Relaxed structures from a DFT study of interstitial H near the interface of HfSiO4 on Si(001)

They can include metastable forms and reference structures, such as a clean host or a free molecule. Learned potentials proposed many of the starting structures, and made any amorphous part.

A periodic cell (H9Hf38O176Si246, charge +1), relaxed in HSE06:
469
Lattice="10.8885 10.8885 0 -10.8885 10.8885 0 -1.2979 0.0441 32.6726" pbc="T T T"
O 1.197 3.918 0.084
O 3.61 6.815 0.098
O 1.193 14.821 0.1
O 3.606 17.709 0.103
O -1.635 12.312 0.165
O 9.265 12.315 0.157
Si 4.835 5.765 0.439
Si 5.637 10.241 0.446
Si 4.832 16.66 0.441
Si 0.255 5.211 0.457
Si -5.261 10.245 0.456
Si 0.25 16.115 0.468
Si -3.462 8.657 0.64
Si 7.436 8.652 0.637
Si -2.776 13.387 0.632
Si 8.122 13.388 0.626
Si 2.557 7.919 0.722
Si -0.533 11.228 0.703
Si 10.362 11.232 0.705
Si 2.555 18.815 0.729
Si 2.281 2.876 0.757
Si 2.279 13.773 0.759
Si -1.556 4.18 1.734
Si -1.562 15.072 1.732
Si -4.436 6.873 1.8
Si 6.455 6.871 1.797
Si 3.856 9.518 1.85
Si -4.398 12.128 1.766
Si 6.504 12.122 1.752
Si 3.849 4.146 1.902
Si -7.041 9.526 1.863
Si -1.703 9.572 1.892
Si 9.191 9.573 1.892
Si 3.847 15.039 1.905
Si 1.045 1.412 2.06
Si 1.114 6.709 2.051
Si 1.046 12.298 2.053
Si 1.108 17.616 2.066
Si -2.996 5.489 3.091
Si 5.219 13.575 3.128
Si -2.997 16.377 3.095
Si -0.334 8.148 3.199
Si -8.415 10.882 3.238
Si 2.48 10.874 3.219
Si -5.693 13.569 3.152
Si -0.326 19.065 3.227
Si -0.308 2.849 3.294
Si -5.761 8.149 3.286
Si 5.131 8.146 3.283
Si -3.034 10.916 3.287
Si 7.861 10.919 3.283
Si -0.309 13.736 3.284
Si 2.512 5.421 3.385
Si 2.512 16.319 3.389
Si 1.1 9.478 4.524
Si 3.849 12.258 4.537
Si -4.322 14.971 4.493
Si 6.57 14.972 4.493
Si -1.694 6.814 4.565
Si -4.389 9.534 4.623
Si 6.509 9.53 4.614
Si -7.079 12.274 4.577
Si -1.661 12.324 4.597
Si 9.227 12.317 4.603
Si -1.695 17.709 4.564
Si 1.082 20.415 4.572
Si 1.085 4.102 4.685
Si 3.83 6.818 4.693
Si 1.073 14.993 4.678
Si 3.824 17.718 4.703
Si -0.291 10.85 5.846
Si 10.615 10.923 5.917
Si 2.512 13.623 5.917
Si -5.668 16.309 5.943
Si 5.226 16.318 5.938
Si 2.446 2.709 5.982
Si -0.311 5.488 5.958
Si -3.023 8.167 5.962
Si 2.426 8.182 5.982
Si 7.87 8.171 5.966
Si -5.746 10.912 5.96
Si 5.161 10.912 5.956
Si -3.021 13.651 5.961
Si 7.881 13.661 5.955
Si -0.304 16.392 5.965
Si 2.425 19.092 5.987
Si 1.306 12.014 7.103
Si -1.647 4.117 7.331
Si -4.355 6.8 7.344
Si 1.053 6.832 7.317
Si 6.514 6.816 7.334
Si -1.635 9.543 7.284
Si 3.806 9.544 7.323
Si -7.102 9.565 7.343
Si 9.252 9.558 7.277
Si -9.814 12.246 7.333
Si -4.385 12.285 7.302
Si 6.524 12.282 7.297
Si -7.069 14.982 7.297
Si 3.839 14.985 7.303
Si -1.719 15.077 7.314
Si 1.051 17.742 7.322
H 0.268 12.945 7.871
Si 2.441 5.465 8.637
Si -3.016 10.905 8.626
Si 7.885 10.907 8.639
Si 2.447 16.369 8.623
Si -0.286 2.74 8.679
Si -2.996 5.458 8.716
Si -5.736 8.18 8.682
Si -0.294 8.193 8.666
Si 5.151 8.178 8.692
Si -8.46 10.909 8.716
Si -5.727 13.639 8.673
Si 5.184 13.638 8.667
Si -3.039 16.389 8.741
Si -0.296 19.104 8.671
Si 2.477 10.86 8.753
Si -0.513 13.86 8.908
Si -1.673 1.375 10.019
Si 1.102 4.112 10.013
Si -7.115 6.821 10.036
Si -1.639 6.849 10.044
Si 3.762 6.821 10.035
Si -4.35 9.548 10.026
Si 6.538 9.556 10.024
Si -7.073 12.29 10.031
Si 3.834 12.304 10.032
Si -1.643 17.761 10.047
Si -4.374 4.097 10.064
Si -9.827 9.534 10.058
Si 1.046 9.519 10.059
Si -1.739 12.239 10.08
Si -4.4 14.989 10.069
Si 1.136 15.058 10.064
Si -3.038 2.702 11.414
Si -5.749 5.474 11.399
Si -0.255 5.485 11.361
Si -8.47 8.171 11.424
Si -3.006 8.191 11.414
Si 2.417 8.169 11.431
Si -11.21 10.901 11.374
Si -5.711 10.926 11.375
Si -0.317 10.899 11.385
Si 5.182 10.926 11.381
Si -8.402 13.673 11.382
Si 2.492 13.664 11.396
Si -5.763 16.37 11.409
Si -0.271 16.407 11.389
Si -3.012 19.091 11.424
Si -3.08 13.607 11.451
Si -9.791 12.273 12.625
Si 1.096 12.273 12.636
Si -1.644 4.119 12.651
Si -7.06 9.559 12.709
Si 3.826 9.562 12.71
Si -1.651 15.014 12.664
Si -4.399 6.835 12.755
Si 1.063 6.803 12.812
Si -1.668 9.559 12.794
Si 6.484 12.249 12.835
Si -7.07 15.014 12.822
Si 3.831 15.018 12.821
Si -4.403 17.727 12.758
Si 1.07 17.71 12.828
Si -1.663 20.457 12.794
Si -4.43 12.241 12.855
Si -0.238 2.762 13.92
Si -0.241 13.653 13.925
Si -3.037 5.405 14.029
Si -8.448 10.936 13.993
Si 2.442 10.934 13.999
Si -3.044 16.301 14.039
Si -5.723 8.247 14.131
Si -0.326 8.173 14.148
Si 5.162 8.251 14.135
Si 2.462 5.481 14.198
Si -3.054 10.864 14.203
Si 7.837 10.867 14.203
Si -5.752 13.643 14.243
Si 5.151 13.639 14.232
Si 2.466 16.369 14.198
Si -0.329 19.074 14.157
Si -1.588 1.454 15.275
Si -1.592 12.34 15.275
Si 1.049 4.044 15.404
Si -1.807 6.829 15.415
Si -9.741 9.568 15.38
Si 1.144 9.56 15.375
Si 1.051 14.933 15.405
Si -1.806 17.723 15.421
Si -7.034 6.879 15.536
Si 3.851 6.88 15.535
Si -7.23 12.277 15.499
Si 3.666 12.28 15.494
Si -4.283 4.078 15.558
Si -4.288 14.967 15.564
Si -4.373 9.49 15.676
Si 6.516 9.495 15.675
Si -0.505 5.309 16.569
Si -11.031 11.084 16.57
Si -0.142 11.079 16.564
Si -0.504 16.199 16.569
Si -5.266 5.879 16.693
Si -5.268 16.771 16.695
Si -2.532 2.97 16.789
Si -8.157 8.535 16.812
Si 2.73 8.536 16.812
Si -6 10.794 16.816
Si 4.889 10.795 16.816
Si -2.534 13.859 16.79
Si -3.564 7.545 16.88
Si -8.894 13.332 16.873
Si 1.998 13.329 16.869
Si -3.566 18.437 16.882
O -1.53 4.207 17.22
O -1.528 15.093 17.218
O -10.002 12.159 17.317
O 0.892 12.151 17.303
O -7.051 9.649 17.503
O 3.835 9.652 17.5
H -0.91 10.336 17.592
H -0.911 21.224 17.594
O 0.304 6.19 17.659
O 0.306 17.076 17.661
O -2.686 2.06 18.098
H -5.65 5.511 18.078
O -5.54 11.7 18.106
O 5.347 11.701 18.106
O -2.685 12.948 18.098
H -5.653 16.406 18.08
O -8.821 8.212 18.267
O 2.066 8.214 18.267
O -8.543 13.857 18.357
O 2.341 13.853 18.355
O -3.253 7.539 18.486
O -3.256 18.431 18.488
Hf 0.582 7.17 19.299
Hf 0.583 18.059 19.301
O -7.738 11.54 19.619
O 3.15 11.541 19.62
Si -6.107 11.893 19.604
Si 4.781 11.894 19.604
O -0.975 8.565 19.765
O -11.215 11.342 19.827
O -0.326 11.342 19.827
O -0.975 19.453 19.766
Hf -7.695 9.426 19.899
Hf 3.193 9.427 19.901
Hf -2.06 1.729 19.958
O -1.076 5.89 20.007
Hf -2.059 12.617 19.959
Hf -9.367 13.002 19.998
Hf 1.522 13.003 20.001
O -1.076 16.779 20.007
O -6.74 7.741 20.062
O 4.148 7.741 20.062
O -0.118 3.265 20.156
O -5.804 13.345 20.216
O 5.085 13.345 20.217
O -0.117 14.154 20.157
O -6.547 15.947 20.248
O 4.342 15.947 20.248
O 1.951 6.259 20.302
O -9.623 9.222 20.324
O 1.266 9.222 20.325
O -3.393 11.289 20.305
O 7.494 11.29 20.305
O 1.952 17.147 20.303
O -2.561 3.646 20.447
Hf -2.647 7.296 20.36
O -2.561 14.535 20.447
Hf -2.647 18.186 20.361
Si -0.233 9.848 20.498
O -5.694 10.546 20.473
O 5.194 10.546 20.473
Si -0.232 20.736 20.498
Si -1.174 4.396 20.723
Si 3.517 6.383 20.718
Si -1.175 15.285 20.723
Si 3.518 17.272 20.719
Si -6.638 14.52 21.002
Si 4.252 14.521 21.004
O -8.178 14.076 21.089
O 2.711 14.078 21.09
O -3.3 8.992 21.265
O 7.589 8.993 21.267
Si -4.272 10.368 21.442
Si 6.616 10.369 21.442
O -3.834 6.236 21.659
O -3.835 17.125 21.659
O -9.504 11.845 21.885
O 1.384 11.846 21.886
O -1.563 1.658 22.105
O -7.725 9.769 22.052
O 3.163 9.77 22.052
O -0.621 9.911 22.057
O -1.564 12.547 22.105
O -0.62 20.798 22.058
O -0.932 4.741 22.294
O -7.269 6.603 22.295
O 3.619 6.603 22.294
O -1.598 7.367 22.341
O -0.933 15.63 22.295
O -1.598 18.256 22.341
O -5.979 14.772 22.494
O 4.91 14.772 22.495
O -5.155 9.249 22.606
O 5.734 9.249 22.606
Si -8.23 11.19 22.715
Si 2.659 11.19 22.715
O -3.974 11.456 22.657
O 6.914 11.457 22.657
O -7.068 12.248 22.928
O 3.819 12.249 22.928
Si -2.872 12.557 23.124
Si 8.017 12.557 23.124
Si -1.229 6.045 23.217
Hf -3.544 8.007 23.19
Si -1.23 16.934 23.217
Hf -3.544 18.897 23.191
Hf -4.327 5.041 23.327
Hf -6.756 8.198 23.335
Hf 4.133 8.197 23.335
Hf -11.078 11.284 23.311
Hf -0.19 11.284 23.311
Hf -4.328 15.93 23.326
O -3.548 3.11 23.368
O -3.549 13.998 23.367
O -5.152 6.966 23.891
O 5.736 6.966 23.89
O -8.802 7.991 24.033
O 2.087 7.992 24.033
O -2.637 5.91 24.051
O -9.051 10.901 24.094
O 1.838 10.901 24.094
O -2.638 16.799 24.051
O 0.044 6.195 24.173
Hf -6.322 13.579 24.197
Hf 4.565 13.58 24.199
O 0.043 17.083 24.173
O -1.983 11.884 24.35
O 8.906 11.884 24.35
O -3.038 9.132 24.662
O 7.85 9.132 24.663
Si 1.337 6.821 24.885
Si 1.337 17.71 24.885
O -0.241 10.03 24.952
O -5.222 12.208 25.021
O 5.664 12.208 25.022
O -0.241 20.919 24.952
O -5.264 4.386 25.162
O 2.429 5.667 25.224
O -6.929 9.214 25.181
O 3.961 9.216 25.179
O -5.263 15.275 25.162
O 2.428 16.555 25.224
O -7.878 14.014 25.329
O 3.009 14.014 25.331
Hf -9.157 9.437 25.722
Hf 1.732 9.438 25.721
Hf -2.034 10.319 25.799
Hf 8.855 10.319 25.799
Si 2.525 4.391 26.213
O 0.952 7.685 26.196
Si 2.523 15.28 26.214
O 0.952 18.574 26.197
Si -4.983 11.993 26.579
Si 5.905 11.993 26.58
Si -6.374 9.282 26.705
Si 4.516 9.281 26.703
O 1.073 4.267 26.942
O -3.452 11.56 26.918
O 7.436 11.562 26.918
O 1.072 15.157 26.943
O -1.068 1.174 26.964
O -1.068 12.062 26.964
O -5.254 8.178 27.081
O 5.635 8.176 27.077
O -5.841 10.745 27.081
O 5.049 10.744 27.084
Hf -5.177 4.429 27.208
O -9.698 10.636 27.212
O 1.191 10.637 27.211
Hf -5.176 15.317 27.207
O -5.249 13.391 27.305
O 5.636 13.391 27.305
O -1.915 9.18 27.416
O -7.298 15.498 27.447
O 3.589 15.5 27.449
O -1.914 20.07 27.416
O -7.738 9.118 27.54
O 3.151 9.117 27.536
O -3.263 4.723 27.736
O -3.262 15.611 27.74
Si -10.689 11.662 27.827
Si 0.199 11.663 27.826
O -9.766 12.898 28.406
O 1.12 12.899 28.408
O -5.71 6.146 28.647
Si -5.104 7.655 28.631
Si 5.786 7.654 28.628
O -5.707 17.033 28.645
Hf -2.489 11.983 28.678
Hf 8.4 11.983 28.677
Hf 0.594 4.09 28.781
Hf 0.593 14.979 28.783
O -1.325 3.21 28.881
Si -2.424 8.894 28.91
O -1.325 14.097 28.885
Si -2.423 19.783 28.911
Si -2.245 4.598 28.982
O -3.521 7.691 29.005
Si -2.246 15.485 28.987
O -3.519 18.58 29.003
O -0.925 5.605 29.063
O -7.358 11.73 29.08
O 3.525 11.729 29.079
O -0.926 16.492 29.071
O -11.484 11.191 29.192
O -0.596 11.189 29.191
O -3.048 10.269 29.477
O 7.841 10.27 29.478
O 1.613 5.709 29.647
O -5.999 8.56 29.603
O 4.889 8.558 29.599
Si -8.588 12.579 29.584
Si 2.298 12.579 29.586
O -5.635 14.701 29.556
O 5.253 14.703 29.557
Hf 3.679 5.037 29.703
Hf -7.55 9.778 29.68
Hf 3.34 9.776 29.674
Hf 3.677 15.927 29.704
O 1.611 16.598 29.651
O -1.097 8.503 29.829
O -3.712 12.964 29.79
O 7.176 12.967 29.786
O -1.096 19.392 29.83
O -9.286 8.777 29.935
O 1.602 8.78 29.93
O -8.487 14.191 29.892
O 2.4 14.192 29.893
O -3.163 4.553 30.326
O -3.164 15.438 30.331
Si -4.334 3.402 30.429
Hf 0.166 7.008 30.395
Si -4.336 14.287 30.431
Hf 0.167 17.898 30.4
O -9.319 11.551 30.612
O 1.566 11.555 30.617
Hf -10.704 10.095 30.744
Hf 0.184 10.095 30.743
O 3.973 5.377 31.597
O -7.045 10.26 31.585
O 3.848 10.258 31.578
O 3.968 16.27 31.599
O -0.94 6.085 31.731
O -0.944 16.982 31.74
H -4.328 8.3 31.947
H 6.568 8.291 31.945
O -4.761 14.076 31.968
O 6.133 14.08 31.967
O 0.413 8.411 32.059
O -11.914 10.776 32.078
O -1.033 10.774 32.076
O 0.411 19.303 32.064
H -9.208 13.101 32.339
H 1.672 13.115 32.333

A periodic cell (H9Hf38O176Si246, net moment 1 μB), relaxed in HSE06:
469
Lattice="10.8885 10.8885 0 -10.8885 10.8885 0 -1.2979 0.0441 32.6726" pbc="T T T"
O 1.202 3.906 0.072
O 3.613 6.812 0.087
O 9.28 12.318 0.144
O 1.197 14.821 0.096
O 3.606 17.707 0.095
O -1.633 12.31 0.161
Si 4.837 5.763 0.442
Si 5.64 10.236 0.449
Si 4.831 16.658 0.444
Si 0.262 5.199 0.455
Si -5.259 10.244 0.459
Si 0.25 16.111 0.473
Si 7.438 8.647 0.641
Si -3.462 8.655 0.642
Si -2.773 13.384 0.635
Si 8.133 13.381 0.622
Si 2.561 7.914 0.724
Si -0.532 11.227 0.705
Si 10.368 11.23 0.706
Si 2.557 18.811 0.731
Si 2.286 2.869 0.759
Si 2.28 13.771 0.76
Si -1.553 4.177 1.734
Si 6.515 12.119 1.744
Si -1.559 15.066 1.739
Si -4.435 6.871 1.802
Si 6.457 6.867 1.802
Si -4.394 12.125 1.769
Si 3.85 4.143 1.904
Si -7.039 9.523 1.864
Si 3.855 9.516 1.851
Si -1.699 9.566 1.891
Si 9.195 9.571 1.893
Si 3.853 15.035 1.904
Si 1.117 6.698 2.046
Si 1.049 1.409 2.065
Si 1.049 12.295 2.054
Si 1.112 17.612 2.068
Si -2.994 5.487 3.093
Si 5.231 13.568 3.117
Si -2.995 16.373 3.101
Si -0.326 8.139 3.192
Si -8.412 10.878 3.244
Si 2.482 10.873 3.224
Si -5.689 13.568 3.156
Si -0.324 19.061 3.23
Si -0.305 2.847 3.297
Si -5.759 8.147 3.291
Si 5.132 8.145 3.287
Si -3.027 10.914 3.289
Si 7.864 10.916 3.283
Si -0.304 13.732 3.292
Si 2.516 5.419 3.387
Si 2.514 16.311 3.391
Si 1.093 9.477 4.523
Si 3.858 12.265 4.529
Si -4.319 14.968 4.501
Si 6.57 14.97 4.491
Si -1.691 6.816 4.564
Si -4.385 9.533 4.625
Si 6.512 9.529 4.618
Si -7.075 12.273 4.581
Si -1.656 12.317 4.606
Si 9.227 12.316 4.605
Si -1.69 17.704 4.57
Si 1.084 20.411 4.577
Si 1.086 4.101 4.688
Si 3.829 6.818 4.698
Si 1.083 14.985 4.687
Si 3.824 17.713 4.704
Si -0.273 10.849 5.846
Si 10.615 10.921 5.92
Si 2.52 13.6 5.91
Si -5.665 16.311 5.946
Si 5.223 16.313 5.942
Si 2.449 2.709 5.985
Si -0.309 5.49 5.96
Si -3.018 8.17 5.966
Si 2.428 8.189 5.982
Si 7.87 8.167 5.968
Si -5.74 10.913 5.965
Si 5.157 10.91 5.954
Si -3.01 13.652 5.965
Si 7.879 13.66 5.956
Si -0.305 16.379 5.969
Si 2.424 19.086 5.993
Si 1.335 11.989 7.073
Si -1.648 4.119 7.33
Si -4.356 6.8 7.342
Si 1.056 6.837 7.317
Si 3.813 9.539 7.328
Si -7.101 9.564 7.344
Si -1.631 9.554 7.281
Si 9.251 9.555 7.28
Si -9.813 12.246 7.335
Si -4.377 12.286 7.306
Si 6.52 12.281 7.296
Si -7.065 14.984 7.3
Si 3.827 14.98 7.3
Si -1.712 15.069 7.33
Si -4.369 17.701 7.343
Si 1.05 17.733 7.326
H 0.37 12.937 7.98
Si 2.443 5.469 8.637
Si -3.006 10.912 8.636
Si 7.882 10.907 8.638
Si 2.438 16.356 8.633
Si -0.286 2.742 8.68
Si -2.997 5.461 8.717
Si -5.737 8.18 8.687
Si -0.292 8.203 8.665
Si 5.158 8.174 8.685
Si -8.459 10.909 8.719
Si 2.487 10.853 8.725
Si -5.722 13.642 8.676
Si 5.176 13.637 8.666
Si -3.03 16.382 8.732
Si -0.297 19.1 8.674
Si -0.543 13.887 8.947
Si -1.676 1.376 10.018
Si 1.102 4.115 10.012
Si -7.123 6.82 10.035
Si 3.765 6.825 10.034
Si -1.639 6.856 10.04
Si -4.351 9.555 10.026
Si 6.535 9.555 10.024
Si -7.071 12.293 10.032
Si 3.819 12.301 10.025
Si -1.644 17.756 10.049
Si -4.38 4.097 10.06
Si -9.828 9.534 10.058
Si 1.052 9.534 10.051
Si -1.747 12.262 10.089
Si -4.391 14.991 10.07
Si 1.106 15.071 10.08
Si -3.041 2.705 11.412
Si -5.754 5.476 11.398
Si -0.256 5.491 11.359
Si -8.473 8.173 11.429
Si -3.006 8.196 11.413
Si 2.414 8.176 11.422
Si -11.211 10.903 11.374
Si -5.711 10.93 11.381
Si -0.323 10.907 11.374
Si 5.177 10.932 11.373
Si -8.402 13.675 11.382
Si 2.483 13.673 11.384
Si -5.761 16.37 11.406
Si -0.267 16.422 11.405
Si -3.01 19.093 11.421
Si -3.086 13.603 11.459
Si -1.646 4.124 12.649
Si -9.793 12.276 12.625
Si 1.091 12.279 12.628
Si -7.063 9.563 12.71
Si 3.824 9.567 12.705
Si -1.654 15.019 12.661
Si -4.401 6.838 12.751
Si 1.062 6.811 12.808
Si -1.669 9.569 12.79
Si 6.478 12.252 12.833
Si -7.07 15.018 12.823
Si 3.821 15.02 12.817
Si -4.402 17.729 12.756
Si 1.06 17.728 12.845
Si -1.666 20.461 12.797
Si -4.441 12.252 12.867
Si -0.239 2.766 13.919
Si -0.245 13.658 13.922
Si -3.04 5.41 14.027
Si -8.451 10.94 13.996
Si 2.437 10.94 13.992
Si -3.045 16.304 14.041
Si -0.329 8.182 14.145
Si -5.725 8.251 14.13
Si 5.161 8.256 14.129
Si 2.459 5.487 14.194
Si -3.057 10.87 14.204
Si 7.835 10.874 14.202
Si 5.145 13.644 14.229
Si 2.462 16.376 14.197
Si -0.331 19.092 14.175
Si -5.763 13.646 14.255
Si -1.589 1.46 15.277
Si -1.593 12.345 15.276
Si 1.048 4.05 15.403
Si -1.808 6.835 15.413
Si -9.743 9.585 15.396
Si 1.143 9.568 15.375
Si 1.048 14.937 15.403
Si -1.809 17.729 15.425
Si -7.035 6.882 15.534
Si 3.851 6.885 15.531
Si -7.24 12.28 15.507
Si 3.661 12.283 15.492
Si -4.287 4.082 15.556
Si -4.293 14.973 15.568
Si -4.375 9.495 15.676
Si 6.513 9.498 15.674
Si -0.509 5.314 16.565
Si -11.031 11.101 16.586
Si -0.143 11.087 16.567
Si -0.507 16.201 16.569
Si -5.267 5.883 16.693
Si -5.272 16.778 16.698
Si -2.536 2.977 16.787
Si -8.156 8.538 16.813
Si 2.729 8.54 16.807
Si -6.003 10.797 16.818
Si 4.885 10.799 16.814
Si -2.537 13.864 16.789
Si -3.566 7.549 16.878
Si -8.897 13.343 16.879
Si 1.996 13.336 16.868
Si -3.57 18.442 16.882
O -1.533 4.213 17.223
O -1.53 15.097 17.223
O -10.015 12.182 17.349
O 0.89 12.159 17.317
O -7.051 9.651 17.518
O 3.831 9.656 17.509
H -0.908 10.342 17.596
H -0.918 21.24 17.603
O 0.3 6.192 17.661
O 0.304 17.075 17.666
O -2.689 2.069 18.1
H -5.649 5.516 18.078
O -5.54 11.704 18.108
O 5.344 11.705 18.106
O -2.688 12.955 18.102
H -5.662 16.418 18.082
O -8.815 8.208 18.271
O 2.069 8.214 18.267
O -8.535 13.871 18.361
O 2.344 13.859 18.356
O -3.254 7.541 18.488
O -3.26 18.436 18.492
Hf 0.581 7.173 19.296
Hf 0.583 18.059 19.299
O -7.739 11.542 19.62
O 3.149 11.543 19.623
Si -6.108 11.895 19.605
Si 4.78 11.895 19.604
O -0.975 8.567 19.767
O -11.218 11.344 19.832
O -0.327 11.346 19.829
O -0.973 19.454 19.768
Hf -7.694 9.425 19.886
Hf 3.191 9.426 19.884
Hf -2.061 1.734 19.955
O -1.077 5.892 20.009
Hf -2.061 12.622 19.957
Hf -9.37 13.001 19.986
Hf 1.519 13.002 19.991
O -1.079 16.781 20.01
O -6.741 7.741 20.075
O 4.145 7.742 20.07
O -0.12 3.266 20.154
O -5.805 13.345 20.221
O 5.083 13.345 20.22
O -0.121 14.155 20.156
O 1.947 6.261 20.305
O -9.621 9.228 20.321
O 1.266 9.228 20.321
O -3.392 11.29 20.306
O 7.495 11.292 20.305
O -6.553 15.947 20.252
O 4.337 15.947 20.252
O 1.948 17.148 20.31
Hf -2.648 7.298 20.357
Hf -2.648 18.188 20.358
O -2.563 3.649 20.453
Si -0.232 9.851 20.497
O -5.693 10.548 20.473
O 5.195 10.547 20.471
O -2.564 14.537 20.453
Si -0.231 20.738 20.499
Si -1.175 4.398 20.723
Si 3.512 6.383 20.722
Si -1.176 15.286 20.725
Si 3.514 17.271 20.726
Si -6.644 14.519 21.004
Si 4.246 14.519 21.005
O -8.183 14.072 21.089
O 2.707 14.075 21.089
O -3.3 8.993 21.265
O 7.591 8.995 21.267
Si -4.272 10.369 21.44
Si 6.616 10.37 21.439
O -3.836 6.236 21.659
O -3.836 17.127 21.66
O -9.505 11.846 21.885
O 1.382 11.847 21.886
O 3.163 9.77 22.049
O -1.563 1.66 22.106
O -7.724 9.77 22.05
O -0.62 9.911 22.057
O -1.563 12.549 22.108
O -0.618 20.797 22.059
O -0.93 4.743 22.295
O -7.272 6.596 22.303
O 3.614 6.599 22.298
O -1.599 7.368 22.343
O -0.932 15.631 22.296
O -1.6 18.257 22.345
O -5.983 14.773 22.495
O 4.907 14.771 22.496
O -5.154 9.25 22.606
O 5.734 9.251 22.604
Si -8.229 11.19 22.712
Si 2.658 11.19 22.712
O -3.973 11.455 22.657
O 6.915 11.457 22.657
O -7.068 12.248 22.929
O 3.818 12.25 22.928
Si -2.872 12.557 23.125
Si 8.017 12.558 23.123
Si -1.231 6.046 23.217
Hf -3.545 8.009 23.189
Si -1.232 16.935 23.219
Hf -3.546 18.898 23.19
Hf -4.331 5.043 23.325
Hf -6.759 8.2 23.33
Hf 4.129 8.201 23.328
Hf -11.077 11.286 23.309
Hf -0.19 11.285 23.31
Hf -4.331 15.932 23.324
O -3.551 3.11 23.369
O -3.554 13.997 23.368
O -5.153 6.967 23.889
O 5.734 6.968 23.887
O -8.804 7.991 24.032
O 2.085 7.992 24.032
O -2.639 5.908 24.051
O -9.049 10.901 24.093
O 1.839 10.9 24.092
O -2.64 16.796 24.052
O 0.041 6.195 24.176
Hf -6.318 13.577 24.197
Hf 4.565 13.578 24.199
O 0.04 17.083 24.177
O 8.905 11.885 24.349
O -1.983 11.884 24.351
O -3.037 9.131 24.663
O 7.85 9.131 24.664
Si 1.336 6.822 24.886
Si 1.335 17.71 24.886
O -0.24 10.031 24.951
O -5.218 12.204 25.02
O 5.664 12.204 25.021
O -0.24 20.92 24.951
O -5.265 4.386 25.162
O 2.428 5.667 25.223
O -6.926 9.213 25.176
O 3.964 9.216 25.173
O -5.262 15.275 25.163
O 2.425 16.554 25.225
O -7.876 14.014 25.327
O 3.008 14.014 25.33
Hf -9.154 9.438 25.721
Hf 1.735 9.438 25.721
Hf -2.032 10.318 25.799
Hf 8.857 10.32 25.797
Si 2.527 4.391 26.212
O 0.952 7.686 26.196
Si 2.523 15.279 26.215
O 0.951 18.575 26.196
Si -4.98 11.99 26.579
Si 5.906 11.99 26.579
Si -6.373 9.278 26.701
Si 4.517 9.277 26.699
O 1.076 4.265 26.941
O -3.449 11.561 26.919
O 7.439 11.565 26.917
O 1.072 15.154 26.945
O -1.065 1.172 26.963
O -1.065 12.06 26.965
O -5.254 8.172 27.075
O 5.635 8.169 27.071
O -5.836 10.74 27.079
O 5.055 10.737 27.082
Hf -5.178 4.426 27.21
O -9.695 10.638 27.208
O 1.195 10.64 27.207
Hf -5.174 15.314 27.21
O -5.253 13.387 27.302
O 5.631 13.388 27.301
O -1.911 9.178 27.414
O -7.296 15.499 27.445
O 3.589 15.5 27.447
O -1.911 20.071 27.415
O -7.738 9.117 27.533
O 3.15 9.115 27.529
O -3.261 4.718 27.732
O -3.259 15.605 27.739
Si -10.686 11.661 27.827
Si 0.202 11.661 27.828
O -9.763 12.898 28.405
O 1.122 12.897 28.41
O -5.707 6.145 28.646
Si -5.101 7.653 28.627
Si 5.789 7.651 28.624
O -5.703 17.03 28.644
Hf -2.485 11.98 28.68
Hf 8.405 11.981 28.677
Hf 0.597 4.089 28.782
Hf 0.595 14.976 28.787
O -1.322 3.206 28.879
Si -2.42 8.891 28.91
O -1.323 14.091 28.886
Si -2.418 19.781 28.91
Si -2.242 4.595 28.978
O -3.517 7.688 28.997
Si -2.244 15.48 28.988
O -3.516 18.578 28.995
O -0.922 5.602 29.057
O -7.354 11.73 29.076
O 3.528 11.729 29.076
O -0.924 16.487 29.07
O -11.48 11.188 29.191
O -0.592 11.183 29.191
O -3.045 10.265 29.476
O 7.845 10.267 29.477
O 1.616 5.707 29.645
O -5.995 8.561 29.595
O 4.893 8.557 29.591
Si -8.584 12.578 29.582
Si 2.301 12.577 29.587
O -5.632 14.698 29.554
O 5.256 14.703 29.553
Hf 3.681 5.036 29.707
Hf -7.544 9.78 29.685
Hf 3.343 9.776 29.679
Hf 3.679 15.926 29.709
O 1.613 16.595 29.652
O -1.094 8.499 29.828
O -3.713 12.962 29.785
O 7.176 12.967 29.777
O -1.092 19.388 29.828
O -9.278 8.777 29.934
O 1.607 8.779 29.929
O -8.484 14.19 29.891
O 2.404 14.19 29.893
O -3.16 4.551 30.321
O -3.163 15.434 30.33
Si -4.331 3.401 30.427
Hf 0.171 7.005 30.4
Si -4.335 14.283 30.433
Hf 0.169 17.894 30.409
O -9.313 11.548 30.608
O 1.571 11.55 30.616
Hf -10.699 10.091 30.745
Hf 0.187 10.091 30.749
O 3.976 5.374 31.597
O -7.04 10.259 31.584
O 3.853 10.252 31.576
O 3.97 16.27 31.598
O -0.933 6.074 31.726
O -0.944 16.978 31.741
H -4.334 8.298 31.947
H 6.57 8.285 31.949
O -4.759 14.071 31.968
O 6.14 14.076 31.962
O 0.414 8.407 32.058
O -11.905 10.774 32.078
O -1.034 10.774 32.072
O 0.413 19.299 32.062
H -9.2 13.09 32.345
H 1.672 13.116 32.331
